Hf5Sn3O (space group P63/mcm) by r2SCAN → Im ε_inter at ħω = 3 eV 14, Im ε_inter at ħω = 5 eV 10
Zr2RuZn (space group P4/mmm) by r2SCAN → compression modulus 146 GPa
MgRu6Si5 (space group Immm) by r2SCAN → color coordinate L* 67, a* (CIELAB colour) -3, b* -5, CIELAB chroma 6
Na6CrP4 (space group P63mc) by r2SCAN → band gap E_g neglecting spin-orbit coupling (r2SCAN) 0.64 eV
RbYO2 (space group R-3m) by r2SCAN → mean net atomic charge of Rb from Bader analysis 0.81 e, mean net atomic charge of Y from Bader analysis 2.17 e, mean net atomic charge of O from Bader analysis -1.49 e
LaRhZnGe2 (space group I-4m2) by r2SCAN → closest Rh–Ge contact distance 2.52 angstrom, closest Zn–Ge contact distance 2.52 angstrom, closest La–Ge contact distance 3.25 angstrom
Ba3ZnTe2O9 (space group P-3m1) by r2SCAN → mean Bader basin volume V_Bader of Ba 22.1 Å3, mean Bader basin volume V_Bader of Zn 9.0 Å3, mean Bader basin volume V_Bader of Te 10.8 Å3, mean Bader basin volume V_Bader of O 13.2 Å3
Ti3RhPtIn3 (space group P-6) by r2SCAN → DOS at E_F 0.47 per eV per atom
Eu2SiO4(CO3) (space group P-1) by r2SCAN → effective density of states for holes at T = 300 K 1.6e+20 per cm³, E(VB) − E(VB−1) in the spin channel of the valence-band maximum 0.03 eV, splitting between the highest spin-up and highest spin-down valence states 0.20 eV
Cs3Pu2ZrS6 (space group C2/m) by r²SCAN+rVV10 → modulus of the Pu atomic spin moment with SO coupling 4.67 μB, modulus of the Zr atomic spin moment with SO coupling 0.23 μB
NaLa(SO4)2·H2O (space group P3121) by r2SCAN → density 3.30 g cm⁻³
C17H15ClO3S (space group P-1) by r²SCAN+rVV10 → 3p orbital population per S atom (occupied states) 1.7, VBM-referenced center of mass of the occupied S 3p partial DOS -7.40 eV, 3p orbital population per Cl atom (occupied states) 5.1, VBM-referenced center of mass of the occupied Cl 3p partial DOS -3.19 eV